c-Si, nearest-neighbor Li$_\text{i}$–O$_\text{i}$ pair, charge +1, atom: Li with 1 O at 1.87 Å and 7 Si at 2.49 to 2.84 Å, part of the defect | PBEsol ΔSCF on r2SCAN geometries (remark: such values missed their lab check, which had only other elements; one k-point can split like atoms by about 0.3 eV) | Li 1s core-level binding energy shift relative to interstitial Li in charge state +1: 0.05 eV
the reaction BN* → B* + N* on Si-terminated tetragonal WSi2(112) | rev-vdW-DF2 (remark: not checked against measurements; the surface itself rearranges; an adsorbed atom has sunk below the surface) | reaction energy E$_{rxn}$, non-interacting separate adsorbates: -0.04 eV
dissociative attachment of a free electron to SeH(CF$_3$) (gas phase, products Se(CF$_3$)⁻ and H) | CCSD(T)//ωB97X-D3(BJ) (remark: not checked against measurements) | 0 K thermochemical threshold energy: 0.34 eV
beta-Si$_3$N$_4$, O$_\text{i}$, lowest-energy structure taken separately for each charge | DD-r2SCAN (remark: a doubtful state; not checked against measurements) | relaxation volume in charge state -2 with the Fermi level at the valence band maximum: 3.7 Å3 | charge-state -2 relaxation volume, Fermi level pinned to the conduction band edge: -0.8 Å3 | dΔE_f/dε for (001) in-plane biaxial strain (positive in tension), q = -2, ε$_F$ = 0 at the VBM: -141 meV/% | dE_f/dε for uniaxial stress ∥ [100] (ε > 0 in tension, q = -2, E$_F$ = E$_{VBM}$, min. over orientations): -148 meV/% | formation energy change per unit tensile strain under [100] uniaxial stress, highest value over orientations, q = -2, E$_F$ at the valence band maximum: 73 meV/%
amorphous In-Ga-Zn-O (In:Ga:Zn = 3:1:1), O atom (neighbours Ga at 1.87 Å (which has 4 O), In at 2.20 Å (5 O), In at 2.26 Å (3 O), In at 2.43 Å (6 O); 3.08 Å from the defect) at an O vacancy (charge 0; the missing O was bonded to 2 In and 1 Zn; nearest metals In at 1.3 Å, In at 2.2 Å, Zn at 2.8 Å, Ga at 3.2 Å and In at 3.5 Å), 1 eV smearing, energy calibration from the experimental ZnO peak position | LAK with a full core hole on r2SCAN geometries (remark: not checked against measurements; a learned potential made the glass; includes a lasting rearrangement of the glass) | O K-edge XAS peak cross-section (1st of 2 peaks): 1.08 Mb | O K-edge XAS peak cross-section (peak 2 of 2): 0.46 Mb
gaseous ZrHF, name: fluorohydridozirconium | ωB97X-D3(BJ) | ZPE: 0.165 eV
ferroelectric LiTaO$_3$ (space group No. 161), H$_\text{O}$ | HSE06 | minimum H–Ta interatomic distance in charge state +1: 2.04 Å | displacement of H from the lattice site in charge state +1: 0.09 Å | minimum H–Ta interatomic distance in charge state 0: 1.97 Å | displacement of H from the lattice site in charge state 0: 0.05 Å
polar Pca2₁ phase of Hf$_{0.5}$Zr$_{0.5}$O$_2$ with 12.5 cat.% Ga and compensating vacancies on 3.12% of O sites, biaxially strained (+2%) (111) film, one Hf$_{14}$Zr$_{14}$Ga$_4$O$_{62}$ special quasi-random supercell, monodomain state, direction 1 the long axis and direction 3 the polar axis, with P measured from fluorite | r²SCAN (remark: not checked against measurements; the polar phase is strongly distorted) | out-of-plane d$_{33}$,f of a substrate-clamped film: 0.61 pm/V